Calculations on a neutral C interstitial in Nb5Te4 [I4/m] (27-atom cell, Te-rich) with PBE (remark: doubtful: it includes the strain energy of another functional's geometry) yield an E_f of 1.83 eV.

With MS2, we obtain for a neutral Li interstitial in AlN [F-43m] (32-atom cell, Al-rich) (remark: doubtful: it includes the strain energy of another functional's geometry) an E_f of 2.50 eV.

Calculations on a neutral H interstitial in TaNbO5 [Pmm2] (28-atom cell, from the pure elements) with PET-OMat-S (machine-learned potential) yield an E_f of 2.62 eV.

Calculations on a neutral O monovacancy (site 2 of 4) in MgO3Zn2 [C2/m] (24-atom cell, from the pure elements) with WC yield an E_f of 5.15 eV.

With SevenNet-l3i5+D3(BJ) (machine-learned potential), we obtain for a neutral Se monovacancy (site 2 of 6) in CdMg3Se6Zn2 [P3m1] (36-atom cell, from the pure elements) an E_f of 3.93 eV.

With MACE-MPA-0 (machine-learned potential), we obtain for a neutral O vacancy (next to 5 Mg and 1 Zn) in Mg5Zn2O7 [C2/m] (56-atom cell, from the pure elements) an E_f of 6.53 eV.

With r²SCAN, we obtain for a neutral Mg vacancy in Mg2GeO4 [Fd-3m] (28-atom cell, from the pure elements) an E_f of 9.46 eV.

With PBE+D3(BJ), we obtain for a neutral P-on-In antisite defect in AlIn3P4 [P-43m] (32-atom cell, from the pure elements) (remark: doubtful: it includes the strain energy of another functional's geometry) an E_f of 2.32 eV.

Calculations on a neutral W monovacancy in Mo2Si6W [C222] (36-atom cell, from the pure elements) with r²SCAN yield an E_f of 2.72 eV.

Calculations on a neutral O interstitial in BN [P-6m2] (36-atom cell, N-rich) with LDA (remark: doubtful: it includes the strain energy of another functional's geometry) yield an E_f of 1.20 eV.

Calculations on a neutral Sb monovacancy (next to 4 Al) in Al3As3Ga2Sb2 [Cm] (30-atom cell, from the pure elements) with LDA (remark: doubtful: it includes the strain energy of another functional's geometry) yield an E_f of 3.16 eV.

With AM05, we obtain for a neutral In monovacancy (site 2 of 2) in Al2AsIn2P3 [Cm] (under +0.5% of biaxial strain in the (001) plane (on the ordered crystal's own axes), 48-atom cell, from the pure elements) (remark: doubtful: it includes the strain energy of another functional's geometry) an E_f of 4.17 eV.

With PBEsol, we obtain for a neutral Ge vacancy in Si3C2Ge [P21] (24-atom cell, from the pure elements) an E_f of 0.88 eV.

Calculations on a neutral O monovacancy (site 3 of 4) in MgO6Zn5 [R3] (24-atom cell, from the pure elements) with r²SCAN yield an E_f of 4.77 eV.

Calculations on a neutral Ge monovacancy (site 1 of 2) in Ge3Si5 [Amm2] (32-atom cell, Ge-rich) with PBEsol (remark: doubtful) yield an E_f of 3.19 eV.

Calculations on a neutral O monovacancy (next to 2 Mg and 4 Zn) in MgO2Zn [P4/mmm] (32-atom cell, from the pure elements) with r²SCAN yield an E_f of 5.33 eV.

Calculations on a neutral Bi vacancy in LuScSbBi [R3m] (28-atom cell, from the pure elements) with PBE (remark: doubtful) yield an E_f of 2.60 eV.

With PBE+D3(BJ), we obtain for a neutral native K interstitial in Cl3K2Na [P-3m1] (under -1.2% of biaxial strain in the (0001) plane ({111} on the underlying cubic axes), 24-atom cell, from the pure elements) (remark: doubtful: it includes the strain energy of another functional's geometry) an E_f of 1.77 eV.

With PBEsol, we obtain for a neutral Ta monovacancy in C2TaZr [R-3m] (28-atom cell, from the pure elements) an E_f of 6.94 eV.

Calculations on a neutral native N interstitial in N3Nb2Ta [P-6m2] (24-atom cell, from the pure elements) with PBE (remark: doubtful: it includes the strain energy of another functional's geometry) yield an E_f of 5.21 eV.

Calculations on a neutral Mo monovacancy in MoNb2Si6 [C222] (36-atom cell, from the pure elements) with r²SCAN yield an E_f of 3.71 eV.

Calculations on a neutral Se interstitial in Cd3SSeTe [P3m1] (24-atom cell, from the pure elements) with PBEsol yield an E_f of 1.37 eV.

Calculations on a neutral Te-on-Se antisite defect (site 4 of 4) in In2SeTe [P1] (32-atom cell, from the pure elements) with PBE+D3(BJ) yield an E_f of 0.39 eV.

With PBE, we obtain for a neutral Na monovacancy in NaS2Y [R-3m] (28-atom cell, from the pure elements) (remark: doubtful: it includes the strain energy of another functional's geometry) an E_f of 3.43 eV.

With LDA, we obtain for a neutral As monovacancy (site 5 of 5) in As5GaIn5P [P3m1] (36-atom cell, from the pure elements) (remark: doubtful: it includes the strain energy of another functional's geometry) an E_f of 2.67 eV.

Calculations on a neutral S-on-Sb antisite defect in S3SbTl3 [R3m] (28-atom cell, from the pure elements) with PBEsol yield an E_f of 1.79 eV.

With MACE-MPA-0+D3(BJ) (machine-learned potential), we obtain for a neutral Bi monovacancy (next to 3 Bi and 3 Se) in laitakarite (Bi4Se3) (28-atom cell, Se-rich) an E_f of 0.73 eV.

With r2SCAN+rVV10, we obtain for a neutral Mg monovacancy (next to 2 Au and 10 Mg) in AuMg5 [R32] (24-atom cell, Mg-rich) (remark: doubtful: it includes the strain energy of another functional's geometry) an E_f of 0.85 eV.

With PET-MAD-S 1.6 (machine-learned potential), we obtain for a neutral Al monovacancy (next to 6 Al, 3 Co and 3 Cu) in Al6CoCu2Ni [P3m1] (30-atom cell, from the pure elements) an E_f of 2.96 eV.

Calculations on a neutral Te monovacancy (site 1 of 2) in Pb8SSe3Te4 [C2/m] (32-atom cell, from the pure elements) with PBE (remark: doubtful: it includes the strain energy of another functional's geometry) yield an E_f of 1.75 eV.

With PBEsol, we obtain for a neutral F interstitial in galena (PbS) [Fm-3m] (32-atom cell, S-rich) an E_f of -1.86 eV.

Calculations on a neutral S-on-Se antisite defect in HfS2Se2Zr [P-3m1] (24-atom cell, from the pure elements) with SevenNet-l3i5 (machine-learned potential) (remark: doubtful: it includes the strain energy of another functional's geometry) yield an E_f of -0.39 eV.